Within PBE+D3(BJ), 4Hb-tantalum diselenide in P63/mmc (-3.6% (0001) biaxial strain, out-of-plane dimension fixed) is found to have a near-Fermi-level density of states (DOS, window half-width ≈ 0.4 eV) of 0.488 states/eV per atom, a total energy per atom referenced to zero strain of 36.79 meV/atom and a mean biaxial stress (tension positive) of -8.497 GPa.
WSiC2 in P3m1 was studied in PBEsol, where its near-Fermi-level density of states (DOS, window half-width ≈ 0.4 eV) equals 0.335 states/eV per atom.
Within PBEsol, WMoTe4 in P21/m (ε_biax = -1.6% in the (001) plane) is found to have a near-Fermi-level density of states (DOS, window half-width ≈ 0.4 eV) of 0.321 states/eV per atom.
Within PBE, VNbO4 in I-4m2 (spin polarization neglected) is found to have a near-Fermi-level density of states (DOS, window half-width ≈ 0.4 eV) of 0.467 states/eV per atom.
Ta2WC3 in C2/m (at 15 GPa) was studied in PBEsol, where its near-Fermi-level density of states (DOS, window half-width ≈ 0.4 eV) equals 0.345 states/eV per atom.
Within PBEsol, W3Mo5N8 in Pm is found to have a near-Fermi-level density of states (DOS, window half-width ≈ 0.4 eV) of 0.384 states/eV per atom.
Within WC, Mo3C in Pnma is found to have a near-Fermi-level density of states (DOS, window half-width ≈ 0.4 eV) of 0.599 states/eV per atom.
NbWAl10 in R-3 (+2% [0001] uniaxial strain) was studied in r²SCAN, where its near-Fermi-level density of states (DOS, window half-width ≈ 0.4 eV) equals 0.214 states/eV per atom, its total energy per atom referenced to zero strain equals 4.989 meV/atom and its uniaxial normal stress (compression negative) equals 5.030 GPa.
In in I4/mmm was studied in PBEsol (remark: doubtful), where its near-Fermi-level density of states (DOS, window half-width ≈ 0.4 eV) equals 0.488 states/eV per atom.
HfZrCN in Pm was studied in PBEsol, where its near-Fermi-level density of states (DOS, window half-width ≈ 0.4 eV) equals 0.240 states/eV per atom.
Cr2As in P4/nmm (ε_biax = +1% in the (001) plane) was studied in PBEsol (remark: doubtful), where its near-Fermi-level density of states (DOS, window half-width ≈ 0.4 eV) equals 0.909 states/eV per atom and its largest atomic spin magnetic moment equals 1.737 μB. When unstrained Cr2As (Cu2Sb type, P4/nmm) is measured, the ordered moment is 1.34 μB (for Cr, M(II) site).
Within r²SCAN, NbTi3O8 in Pmm2 (remark: doubtful) is found to have a near-Fermi-level density of states (DOS, window half-width ≈ 0.4 eV) of 0.316 states/eV per atom.
Within PBEsol, Chevrel-phase BaMo6S8 is found to have a near-Fermi-level density of states (DOS, window half-width ≈ 0.4 eV) of 0.550 states/eV per atom.
WReS3Se in P3m1 was studied in r²SCAN, where its near-Fermi-level density of states (DOS, window half-width ≈ 0.4 eV) equals 0.385 states/eV per atom, its spin polarization P close to the Fermi level equals 42.25 % and its largest atomic spin magnetic moment equals 0.839 μB.
Within LAK, PdPt5GeSi5 in Pmm2 is found to have a near-Fermi-level density of states (DOS, window half-width ≈ 0.4 eV) of 0.152 states/eV per atom.
AuCuSn2 in P3m1 (-3.6% biaxial strain in the (0001) plane, other dimensions held) was studied in optB88-vdW, where its near-Fermi-level density of states (DOS, window half-width ≈ 0.4 eV) equals 0.327 states/eV per atom, its total energy per atom referenced to zero strain equals 33.23 meV/atom and its mean biaxial stress (tension positive) equals -7.504 GPa.
WRuIr2O8 in Pmmm (-3% biaxial strain in the (001) plane) was studied in PBE, where its near-Fermi-level density of states (DOS, window half-width ≈ 0.4 eV) equals 0.461 states/eV per atom, its total energy per atom referenced to zero strain equals 44.27 meV/atom and its mean biaxial stress (tension positive) equals -22.39 GPa.
TaNbP2 in Pmm2 (Pmm2 atomic arrangement with 38% mixed pairs) was studied in PBE, where its near-Fermi-level density of states (DOS, window half-width ≈ 0.4 eV) equals 0.224 states/eV per atom and its energy measured from that of the Pmm2 ordering with an unlike-pair fraction of 25% equals -0.455 meV/atom.
TaWAl2N4 in P3m1 was studied in revPBE, where its near-Fermi-level density of states (DOS, window half-width ≈ 0.4 eV) equals 0.525 states/eV per atom.
Within LDA, V2TaNbO8 in Pm (ferromagnetic) is found to have a near-Fermi-level density of states (DOS, window half-width ≈ 0.4 eV) of 0.476 states/eV per atom, a spin polarization P close to the Fermi level of 52.30 % and a largest atomic spin magnetic moment of 1.478 μB.
Within PBE, Ru6Ir in P-3m1 (at 3 GPa) is found to have a near-Fermi-level density of states (DOS, window half-width ≈ 0.4 eV) of 0.818 states/eV per atom.
Within PBEsol, FeNiBi2 in Cmmm (ε = +2.4% along [100], all other strain components zero) is found to have a near-Fermi-level density of states (DOS, window half-width ≈ 0.4 eV) of 0.872 states/eV per atom, a spin polarization P close to the Fermi level of -32.74 %, a largest atomic spin magnetic moment of 2.445 μB, a total energy per atom referenced to zero strain of 4.646 meV/atom and a uniaxial normal stress (compression negative) of 3.171 GPa.
Within SCAN, Pd2Ag7Cu3Sn4 in Pm (-3.6% [001] uniaxial strain) is found to have a near-Fermi-level density of states (DOS, window half-width ≈ 0.4 eV) of 0.295 states/eV per atom.
Ag2Co7Sn3 in P3m1 was studied in PBEsol, where its near-Fermi-level density of states (DOS, window half-width ≈ 0.4 eV) equals 1.157 states/eV per atom, its spin polarization P close to the Fermi level equals -59.65 % and its largest atomic spin magnetic moment equals 1.615 μB.
Within r²SCAN, orthorhombic TiNiSi in Pnma (ε_biax = -2% in the (001) plane) is found to have a near-Fermi-level density of states (DOS, window half-width ≈ 0.4 eV) of 0.443 states/eV per atom.
Within revPBE, Pd2Ni3 in C2/m (ferromagnetic) is found to have a near-Fermi-level density of states (DOS, window half-width ≈ 0.4 eV) of 1.482 states/eV per atom, a spin polarization P close to the Fermi level of -67.14 % and a largest atomic spin magnetic moment of 0.822 μB.
WMo7N8 in P-6m2 (ε_biax = +0.8% in the (0001) plane) was studied in PBE, where its near-Fermi-level density of states (DOS, window half-width ≈ 0.4 eV) equals 0.417 states/eV per atom, its total energy per atom referenced to zero strain equals 2.532 meV/atom and its mean biaxial stress (tension positive) equals 5.442 GPa.
La4Sb3 in I-43d was studied in revTPSS (remark: doubtful), where its near-Fermi-level density of states (DOS, window half-width ≈ 0.4 eV) equals 0.928 states/eV per atom.
Within r²SCAN, Ga6N3P2As in P3m1 is found to have a near-Fermi-level density of states (DOS, window half-width ≈ 0.4 eV) of 0.055 states/eV per atom.
WSe3 in P6/mmm was studied in PBE+D3(BJ), where its near-Fermi-level density of states (DOS, window half-width ≈ 0.4 eV) equals 0.732 states/eV per atom and its total energy with respect to the P4/ncc structure equals 285.7 meV/atom.
ZrTaC2 in R-3m was studied in PW91, where its near-Fermi-level density of states (DOS, window half-width ≈ 0.4 eV) equals 0.282 states/eV per atom.
Within PBE, CoNi3Si8 in C2/m (+2% uniaxial strain along [010], other dimensions held) is found to have a near-Fermi-level density of states (DOS, window half-width ≈ 0.4 eV) of 0.231 states/eV per atom, a total energy per atom referenced to zero strain of 4.002 meV/atom and a uniaxial normal stress (compression negative) of 4.726 GPa.